Simulation summary

compound, space group, method, mean atomic volume [Å3/atom]
MgTi2O4, Fd-3m, r2SCAN meta-GGA, 10.8
GePb₂SeTe₂, Imm2, PET-OMat-S (machine-learned potential), 31.6